At the transition-state theory on r2SCAN+rVV10 level, the reaction O-H* + HfCpCl3 → O-Hf(C5H5)Cl2* + HCl (HfCpCl3 = trichloro(cyclopentadienyl)hafnium) at a full inhibitor layer of acetic acid (bound by AcOH + OH* → C2H3O2* + H2O; 3.4 per nm²), less one molecule per cell, on amorphous SiO2 surface bearing 4.1 OH groups per nm² (at a gas pressure of 10 Pa, in a 1.45 nm² simulation cell) (remark: not checked against measurements; one patch of a glass that a learned potential made; the slab has a lower form; with estimated vibrations) shows an activation energy of the reaction from the adsorbed state, from the local Arrhenius slope at 250 °C of 0.67 eV, a log10 of the pre-exponential factor for the reaction from the adsorbed state in s⁻¹ at 250 °C of 13.1, a log10 of the first-order rate constant for reaction of the adsorbed species, in s⁻¹, at 250 °C of 6.6, a log k_b (base 10, backward reaction, s⁻¹) at 250 °C of 10.6, an Arrhenius activation energy of the gaseous product's desorption step, 250 °C of 0.27 eV and a log10 of the frequency factor for desorption of the gaseous product in s⁻¹ at 250 °C of 14.5.
At the ωB97M-V/C-PCM//B3LYP-D4 level, the aqueous cleavage of the Si-O bond of Si(OH)3-OSn(OH)3 (a cluster model of a silicate of Sn) by H3PO4 (3 further explicit waters, etchant at 1 mol/L, an alternative to the lowest path found, associative path) (remark: this method missed its lab check; the metal has fewer neighbors than in many solids, so may react far more easily than its film; the metal may hold too few waters; forms with a further bridge, which can be much lower, were left out) shows a largest free energy barrier at 25 °C measured from the reactants or any preceding minimum of 65.6 kJ/mol.
At the PBE0-D3(BJ)//ωB97X-D3(BJ) level, the gas-phase EI fragmentation Pt(OH) + e⁻ → [OH]⁺ + Pt + 2e⁻ (remark: not checked against measurements; a ground state's spin is unsure) shows a minimum energy thermochemically required for the reaction at 0 K of 15.91 eV.
According to HSE06 on r2SCAN+rVV10 geometries, polar orthorhombic (Pca21) ZrO2 with Sc on 6.25% of the cation sites and compensating vacancies on 1.56% of the O sites (-1% biaxially strained (111) film, disorder represented by a single Zr30Sc2O63 SQS, concerted polarization flip, polar and spacer layers exchanging roles) has a calculated bandgap energy (at the transition state) of 5.31 eV.
At the RPBE//rev-vdW-DF2 level, CH3CH2O* → CH3CHO* + H* on W(110) shows an E_a from the adsorbed reactant of 0.93 eV.
According to LC-ωPBE-D3(BJ)/SMD//B3LYP-D4, the wet-etch step in which H3PO4 in water breaks the Ge-O bond of the SiGe cluster model GeH2(SiH3)-OH (associative pathway, 3 additional explicit waters, etchant concentration 1 mol/L) (remark: this method missed its lab check) has a Gibbs free energy of the reactant complex relative to the separated reactants at 25 °C of 16.3 kJ/mol, a free energy of TS1 (Ge–O formation with H transfer) relative to the isolated reactants at 25 °C of 45.0 kJ/mol, a relative Gibbs energy of the intermediate adduct (25 °C, separated reactants taken as zero) of 12.6 kJ/mol and a product-complex free energy at 25 °C, referenced to the free reactants of -3.6 kJ/mol.
According to HSE06, monoclinic (P21/c) ZrO2 with Al on 3.12% and Ga on 3.12% of cation sites and compensating vacancies on 1.56% of O sites (zero pressure, one Zr30AlGaO63 SQS) (remark: not checked against measurements) has an ε_∞ (mean) of 4.43.
According to transition-state theory on r2SCAN+rVV10, MoO2Cl2 adsorbed on a full inhibitor layer of benzenethiol (bound by PhSH → C6H5* + S* + ½ H2; 2.0 per nm²) on clean Mo(110) surface (at a gas pressure of 10 Pa, in a 1.54 nm² simulation cell) (remark: not checked against measurements; with estimated vibrations) has a log₁₀ of the equilibrium fractional surface coverage of the undissociated molecule at 400 °C, reactions excluded of 0.0.
According to r2SCAN on r2SCAN+rVV10 geometries, a free-standing (-101) film of 8 cation layers cut from monoclinic (P21/c) Hf0.5Zr0.5O2 (Hf and Zr in alternate planes, with 3 × (O replaced by 2 F) on each face per 35 Å² cell) (remark: not checked against measurements) has a surface energy σ (mean of both faces, relative to the crystal and free HF and H2O at 0 K) of -1.04 J/m², an E_form referenced to monoclinic P21/c bulk and free molecular HF and H2O at 0 K of -285.5 meV per cation, an E_sub per substitution of 2 F for one O on the pristine slab, using HF and producing H2O (negative when energetically favoured) of -1.875 eV and a magnitude of the vacuum-level step across the film of 0.00 eV.
At the r2SCAN level, an O atom (bonded to 1 In and 2 Ga; 2.05 Å from the defect) at interstitial H (charge +1; as a hydroxyl; nearest metals Ga at 2.4 Å, Zn at 2.5 Å, Ga at 2.5 Å, Ga at 2.8 Å and In at 2.9 Å) in amorphous InGaZnO_x (In/Ga/Zn molar ratio 2/2/1) (remark: not checked against measurements; a learned potential made the glass; includes a lasting rearrangement of the glass; without the cell's charged background, about 0.2 eV higher per unit of positive charge; with the core hole its sign may differ) shows an initial-state chemical shift of the O 1s binding energy from its mean in the defect-free film of 0.08 eV and an O 1s BE shift (initial state only, same atom, defective minus pristine) of 0.09 eV.
According to ωB97X-D3(BJ), gaseous RuCpMe (name: (cyclopentadienyl)(methyl)ruthenium) has a stockholder (Hirshfeld) charge on Ru of 0.37 e, a Cp ligand charge (Hirshfeld) of -0.11 e and a Hirshfeld fragment charge of the CH3 ligand of -0.25 e.
According to HSE06, Ti on In's site with added H near the interface of amorphous HfO2 on amorphous In2O3 (3.0 Å into the amorphous In2O3 from interface 1) (remark: one site in one model; not checked against measurements) has an E_bind (> 0 if bound) relative to interstitial H 4.9 Å into amorphous In2O3, E_F at VBM (a-In2O3) of -0.42 eV, a H binding energy relative to interstitial H 4.9 Å into a-In2O3, positive if bound, E_F at midgap of a-In2O3 of -0.42 eV and an E_b (positive if bound) vs. interstitial H 4.9 Å into amorphous In2O3, E_F at the conduction band minimum of amorphous In2O3 of -0.16 eV.
At the r2SCAN level, an O atom (bonded to 1 In and 3 Zn; 3.55 Å from the defect) at interstitial H (charge +1; as a hydroxyl; nearest metals Zn at 2.4 Å, Zn at 2.6 Å, Zn at 2.9 Å, In at 2.9 Å and In at 3.4 Å) in amorphous In-Ga-Zn oxide (In:Ga:Zn = 1:1:2) (remark: such values missed their lab check; a learned potential made the glass; the sign means little, as η is near 1) shows a ¹⁷O C_Q of 1.15 MHz and an electric-field-gradient (EFG) asymmetry η of 1.
At the ωB97M-V//ωB97X-D3(BJ) level, gaseous SiI (name: iodosilylidyne radical) shows an ionization energy (adiabatic) of 7.08 eV.
At the ωB97M-V//ωB97X-D3(BJ) level, the gas-phase reaction between MoO2Cl2 and SiH4 yielding the addition product MoH(O)(SiH3O)Cl2 (remark: not checked against measurements) shows a reaction enthalpy ΔH_r (298 K) of -40.7 kJ/mol, a Gibbs free energy of the products relative to the reactants at 100 °C and 1 bar of 7.5 kJ/mol, a Gibbs free energy of the products relative to the reactants at 200 °C and 1 bar of 21.1 kJ/mol, a Gibbs free energy of the products relative to the reactants at 300 °C and 1 bar of 34.7 kJ/mol and a Gibbs free energy of the products relative to the reactants at 400 °C and 1 bar of 48.1 kJ/mol.
According to scalar-relativistic Hartree-Fock, a free pair of neutral arsenic and krypton atoms (state: lowest found, energy reference: free atoms) (remark: not checked against measurements) has a V(r = 3.5 Å) of 0.140 eV and a V(r = 3.75 Å) of 0.069 eV.
At the PBEsol on HSE06 geometries level, Al substituting for Ga adjacent to a Zn antisite on the Ga site (AlGa–ZnGa) in indium gallium zinc oxide (P2/m, No. 10) (Ga and Zn ordered in rows, charge 0, spin 1/2, about Cs symmetry, nucleus: Al with 5 O at 1.81 to 1.93 Å, part of the defect, 1.84 Å from the atom with the most spin) shows a ²⁷Al quadrupolar coupling constant of 3.68 MHz and an integrated spin magnetization in the atom's Voronoi volume of -0.006 electrons.
According to r2SCAN+rVV10, H2O adsorbed on bare WC(0001), ending in W (coverage 1.14 per nm², intact) has a deformation energy of the substrate of 0.05 eV, an E_def(adsorbate) of 0.01 eV, an interaction energy of adsorbate and substrate frozen in their adsorbed geometries of -0.90 eV, a change in nonlocal dispersion energy on adsorption of -0.15 eV, an adsorption-induced change in zero-point energy of 0.09 eV and a highest adsorbate harmonic frequency of 3749 1/cm.
At the r2SCAN+rVV10 level, orthorhombic Pca2_1 Hf0.5Zr0.5O2 with Gd and Ga on 6.25% and 6.25% of the cation sites and compensating V_O on 3.12% of the O sites (zero pressure, one Hf14Zr14Gd2Ga2O62 SQS) shows an ECN of Ga of 5.2, a mean interatomic distance from Ga to its bonded neighbors of 1.978 angstrom, an ECN of O of 3.3 and a mean interatomic distance from O to its bonded neighbors of 2.126 angstrom.
According to RPBE, fcc-Rh(111)/H/fcc-Rh(111) with an interfacial H areal density of 12.4 nm⁻² (sequence from the lowest layer up, close-packed rows parallel, top and bottom leads aligned) (remark: the same calculation in r2SCAN missed its lab check; an idealized interface) has a minimum work of separation of 2.18 J/m².
According to ωB97M-V/C-PCM//B3LYP-D4, the breaking of the Si–O bond by an aqueous F⁻ ion in a Si(OSiH3)2(NH2)-OSiH3 cluster representing silicon oxynitride (associative pathway, 3 additional explicit waters, etchant concentration 1 mol/L) (remark: this method missed its lab check; the change with temperature is unreliable) has a common logarithm of the transition-state theory (TST) rate per bond per second in 1 molar etchant at 80 °C of 0.1.
According to r2SCAN+rVV10, the removal of one surface atom as SiF2(g) on Si(111), with one H on each top Si atom, after adsorbing 1.7 HF per nm² (1.15 nm² cell) (remark: not checked against measurements; a rebuilt layer, which a real surface needn't reach; an upper bound) has a ΔE_rem (minimum over sites found, any ligands supplied by the surface) of 1.85 eV.
At the LAK on r2SCAN geometries level, an In atom (bonded to 6 O at 2.11 to 2.42 Å) in amorphous InGaZnO_x (In/Ga/Zn molar ratio 4/1/1) (non-defective cell, melt-quench realization 4) (remark: such values missed their lab check, which had only other elements; a learned potential made the glass) shows a C_Q (e²qQ/h) of ¹¹⁵In of -98 MHz.
At the r2SCAN+rVV10 level, the (10-10) 180° domain wall in wurtzite Al0.741Sc0.130Y0.130N (IDB* boundary (zigzag), random-alloy model with 216 sites, one configuration only) shows a mean Al bond length inside a domain of 1.915 angstrom, a mean Sc bond length inside a domain of 2.109 angstrom, a mean Y bond length inside a domain of 2.230 angstrom, a mean bond length of Al at the wall of 1.906 angstrom, a mean bond length of Sc at the wall of 2.147 angstrom and a mean bond length of Y at the wall of 2.217 angstrom.